Simulation summary

PBEsol+DMFT predicts that Fe2AgSbTe4 in Fmm2 (remark: not the ground state) has a largest screened d-shell local moment in the paramagnetic phase of 2.834 μB and a largest instantaneous d-shell magnetic moment of 2.923 μB.
PBEsol+DMFT predicts that Sn2TiS4Se2 in C2/m has a largest screened d-shell local moment in the paramagnetic phase of 0.043 μB and a largest instantaneous d-shell magnetic moment of 1.413 μB.
PBEsol+DMFT predicts that V2CrCN2 in Fmmm ((001) biaxial strain, ε = +0.5%) has a largest screened d-shell local moment in the paramagnetic phase of 0.887 μB, a largest instantaneous d-shell magnetic moment of 2.057 μB and a quasiparticle mass renormalisation of 1.720.
PBEsol+DMFT predicts that CdVI4 in C2/m has a largest screened d-shell local moment in the paramagnetic phase of 3.028 μB and a largest instantaneous d-shell magnetic moment of 3.123 μB.
PBEsol+DMFT gives In4Al4Cr3 in Cm (remark: not the ground state) a largest screened d-shell local moment in the paramagnetic phase of 3.609 μB and a largest instantaneous d-shell magnetic moment of 3.825 μB.
PBEsol+DMFT gives PdFeSe4 in R-3 a largest screened d-shell local moment in the paramagnetic phase of 0.684 μB, a largest instantaneous d-shell magnetic moment of 1.802 μB and a quasiparticle mass renormalisation of 1.483.
PBEsol+DMFT gives Ni2PdPt2Fe2 in C2/m a largest screened d-shell local moment in the paramagnetic phase of 2.571 μB and a largest instantaneous d-shell magnetic moment of 2.802 μB.
PBEsol+DMFT predicts that Ni3ZnS4 in P-43m has a largest screened d-shell local moment in the paramagnetic phase of 0.186 μB, a largest instantaneous d-shell magnetic moment of 1.095 μB and a quasiparticle mass renormalisation of 1.435.
PBEsol+DMFT predicts that WFe3Ni4 in I4/mmm (at 8 GPa) has a largest screened d-shell local moment in the paramagnetic phase of 1.927 μB and a largest instantaneous d-shell magnetic moment of 2.418 μB.
PBEsol+DMFT predicts that Ni4RhFe in Amm2 has a largest screened d-shell local moment in the paramagnetic phase of 2.621 μB and a largest instantaneous d-shell magnetic moment of 2.831 μB.
PBEsol+DMFT gives RuW2Ta2 in I4/mmm a largest screened d-shell local moment in the paramagnetic phase of 0.144 μB, a largest instantaneous d-shell magnetic moment of 1.510 μB and a quasiparticle mass renormalisation of 1.068.
PBEsol+DMFT predicts that TaNb2S3Se3 in P3m1 has a largest screened d-shell local moment in the paramagnetic phase of 0.180 μB, a largest instantaneous d-shell magnetic moment of 1.694 μB and a quasiparticle mass renormalisation of 1.094.